Computed values

We ran LDA on anatase-type SnO2 (on the lattice of ZrO2) and found that its ⟨d_NN⟩ is 2.060 Å and its ⟨d_NN⟩ (Sn site, 6-fold coordination) is 2.077 Å.

When InScN2 [P4/mmm] (+3.6% uniaxial strain along [110], other dimensions held) is calculated with PBE, the ⟨d_NN⟩ is 2.296 Å, the shortest N–neighbor distance in the first coordination shell is 2.296 Å and the maximum first-shell bond length around nitrogen is 2.378 Å.

When tetragonal perovskite TiPbO3 (+2.4% uniaxial strain along [110], other dimensions held) is calculated with PBEsol, the ⟨d_NN⟩ is 2.005 Å, the shortest O–neighbor distance in the first coordination shell is 1.768 Å and the maximum first-shell bond length around oxygen is 1.991 Å.

When RbOH [P21/m] (+1.5% biaxial strain in the (010) plane, other dimensions held) is calculated with PBEsol, the ⟨d_NN⟩ is 1.572 Å.

When a free-standing 2D crystal of GaS (-0.75% uniaxial strain in its plane, at right angles to a shortest lattice vector) is calculated with PBEsol (remark: doubtful), the ⟨d_NN⟩ is 2.321 Å and the shortest Ga–neighbor distance in the first coordination shell is 2.321 Å.

We ran PBEsol on ZrScC2 [R-3m] (on the lattice of ScTiC2) and found that its ⟨d_NN⟩ is 2.227 Å and its ⟨d_NN⟩ (Zr site, 6-fold coordination) is 2.229 Å.

When TaBaO3 [Pm-3m] (-3% biaxial strain in the (001) plane, other dimensions held) is calculated with PBEsol, the ⟨d_NN⟩ is 2.156 Å, the shortest Ta–neighbor distance in the first coordination shell is 1.980 Å and the maximum first-shell bond length around tantalum is 2.041 Å.

We ran r2SCAN on Zr3Al3C5 [P63/mmc] (on the lattice of Ti3Al3C5) and found that its ⟨d_NN⟩ is 2.051 Å and its ⟨d_NN⟩ (Zr site, 6-fold coordination) is 2.292 Å.

When PdCoGe2 [Pmn21] (+3% uniaxial strain along [100], other dimensions held) is calculated with PBEsol, the ⟨d_NN⟩ is 2.400 Å, the shortest Pd–neighbor distance in the first coordination shell is 2.392 Å and the maximum first-shell bond length around palladium is 2.962 Å.

When Sn2HfZrO6 [P4/mmm] (on the lattice of Sn2HfTiO6) is calculated with PBEsol, the ⟨d_NN⟩ is 2.160 Å and the ⟨d_NN⟩ (Zr site, 6-fold coordination) is 2.004 Å.

We ran PBE on Sr2HfTiO6 [Amm2] (+1.2% shear strain between [001] and [100]) and found that its ⟨d_NN⟩ is 2.087 Å, its shortest Sr–neighbor distance in the first coordination shell is 2.663 Å and its maximum first-shell bond length around strontium is 3.156 Å.

We ran LDA on MoCu5 [Cm] (on the lattice of MoRu5) and found that its ⟨d_NN⟩ is 2.590 Å and its ⟨d_NN⟩ (Cu site, 12-fold coordination) is 2.662 Å.

We ran PBE on 21R-SiC (+3.6% biaxial strain in the (0001) plane, other dimensions held) and found that its ⟨d_NN⟩ is 1.913 Å, its shortest Si–neighbor distance in the first coordination shell is 1.911 Å and its maximum first-shell bond length around silicon is 1.953 Å.

We ran PBEsol on Lu2Ge2O7 [Fd-3m] (on the lattice of Lu2Zr2O7) and found that its ⟨d_NN⟩ is 2.068 Å and its ⟨d_NN⟩ (Ge site, 6-fold coordination) is 2.003 Å.

We ran PBEsol on NiPt3GeSi3 [Pm] (+1.5% shear strain between [001] and [010]) and found that its ⟨d_NN⟩ is 2.377 Å, its shortest Pt–neighbor distance in the first coordination shell is 2.345 Å and its maximum first-shell bond length around platinum is 2.960 Å.

We ran r2SCAN on InAlAg2Te4 [I-4] (+1.6% biaxial strain in the (001) plane, other dimensions held) and found that its ⟨d_NN⟩ is 2.725 Å, its shortest Al–neighbor distance in the first coordination shell is 2.658 Å and its maximum first-shell bond length around aluminum is 2.658 Å.

We ran PBEsol on HfGeO4 [P-4m2] (on the lattice of HfSnO4) and found that its ⟨d_NN⟩ is 1.990 Å and its ⟨d_NN⟩ (Ge site, 4-fold coordination) is 1.974 Å.

When CrNbN2 [P4/mmm] (+3% uniaxial strain along [100], other dimensions held) is calculated with PBEsol, the ⟨d_NN⟩ is 2.113 Å, the shortest Nb–neighbor distance in the first coordination shell is 2.113 Å and the maximum first-shell bond length around niobium is 2.171 Å.

We ran PBE on a sheet of WSeTe and found that its ⟨d_NN⟩ is 2.620 Å, its geometric thickness (center to center of the outermost atoms) is 3.499 Å, its lattice parameter along the a axis is 3.438 Å and its ⟨d_NN⟩ (W site, 6-fold coordination) is 2.647 Å.

We ran PBEsol on WY2O6 [Aea2] (on the lattice of Bi2WO6) and found that its ⟨d_NN⟩ is 2.008 Å and its ⟨d_NN⟩ (Y site, 6-fold coordination) is 2.302 Å.

When Co2Pt2GeSi3 [Pm] (+2.4% biaxial strain in the (001) plane, other dimensions held) is calculated with PBEsol, the ⟨d_NN⟩ is 2.377 Å, the shortest Co–neighbor distance in the first coordination shell is 2.351 Å and the maximum first-shell bond length around cobalt is 2.982 Å.

When a free-standing 2D crystal of MoNbSe4 (+0.75% biaxial strain in its plane) is calculated with PBE, the ⟨d_NN⟩ is 2.570 Å, the geometric thickness (center to center of the outermost atoms) is 3.354 Å, the shortest Se–neighbor distance in the first coordination shell is 2.561 Å and the maximum first-shell bond length around selenium is 2.615 Å.

We ran PBE on SnSiWO6 [R3] (+1.5% uniaxial strain along [0001], other dimensions held) and found that its ⟨d_NN⟩ is 1.862 Å, its shortest O–neighbor distance in the first coordination shell is 1.804 Å and its maximum first-shell bond length around oxygen is 1.873 Å.

When Mn3InC [Pm-3m] (on the lattice of Ti3InC) is calculated with PBEsol, the ⟨d_NN⟩ is 2.273 Å and the ⟨d_NN⟩ (Mn site, 2-fold coordination) is 2.099 Å.

We ran PBE+D3(BJ) on GaTe [P63/mmc] (on the lattice of GaSe) and found that its ⟨d_NN⟩ is 2.478 Å and its ⟨d_NN⟩ (Te site, 3-fold coordination) is 2.584 Å.

We ran PBE on CrNbCN [P3m1] (on the lattice of NbMoCN) (remark: doubtful) and found that its ⟨d_NN⟩ is 2.166 Å and its ⟨d_NN⟩ (Cr site, 6-fold coordination) is 2.154 Å.

When Hf2Zr3O10 [I4/mmm] (+3.6% biaxial strain in the (001) plane, other dimensions held) is calculated with PBEsol, the ⟨d_NN⟩ is 2.235 Å, the shortest Zr–neighbor distance in the first coordination shell is 2.242 Å and the maximum first-shell bond length around zirconium is 2.244 Å.

When cotunnite-type CdF2 (on the lattice of CaF2) is calculated with PBE, the ⟨d_NN⟩ is 2.312 Å and the ⟨d_NN⟩ (Cd site, 7-fold coordination) is 2.354 Å.

We ran PBEsol on TaCrO4 [I41md] (+3% biaxial strain in the (001) plane, other dimensions held) and found that its ⟨d_NN⟩ is 1.968 Å, its shortest Cr–neighbor distance in the first coordination shell is 1.995 Å and its maximum first-shell bond length around chromium is 2.044 Å.

We ran PBEsol on CaPbC2O6 [R-3] (on the lattice of CaCdC2O6) and found that its ⟨d_NN⟩ is 1.495 Å and its ⟨d_NN⟩ (Pb site, 6-fold coordination) is 2.465 Å.

When a sheet of WMoO6 (+1.6% biaxial strain in its plane) is calculated with PBE, the ⟨d_NN⟩ is 1.789 Å, the geometric thickness (center to center of the outermost atoms) is 6.318 Å, the shortest W–neighbor distance in the first coordination shell is 1.706 Å and the maximum first-shell bond length around tungsten is 2.111 Å.

When TiZrH2 [Pmmm] (+3% uniaxial strain along [010], other dimensions held) is calculated with PBEsol, the ⟨d_NN⟩ is 1.921 Å, the shortest Zr–neighbor distance in the first coordination shell is 2.032 Å and the maximum first-shell bond length around zirconium is 2.032 Å.